Calculations on Au substituting for Mg in MgTi4InC2 [P-6m2] (1 in 4) with r2SCAN yield a density of states within about 0.4 eV of the Fermi energy of 0.553 states/eV per atom.